Calculated properties

[HSE06 on r²SCAN geometries] amorphous InGaZnO4, O atom (bonded to 4 Zn; 3.55 Å from the defect) at interstitial H (charge -1; as a hydroxyl; nearest metals Zn at 2.5 Å, Zn at 2.6 Å, In at 2.6 Å, In at 2.8 Å and Ga at 2.9 Å) (remark: such values missed their lab check; a learned potential made the glass; metals trap two of the electrons, and in HSE06 such forms are almost never as stable as charge +1; includes a lasting rearrangement of the glass): quadrupole coupling C_Q of ¹⁷O = 2.72 MHz